Computed values

Formula & Symmetry & System & Theory & Remark & Effective defect formation energy in the stoichiometric compound at low temperature [eV] \\
\hline
cubic ScAl & Pm-3m & one excess Sc atom, on an Al site, having kicked out the Al atom & PBEsol + dilute-defect thermodynamics & not checked against measurements; may not be converged with the cell's size; may depend on the cell's size; it's magnetic in only some functionals & 4.20 \\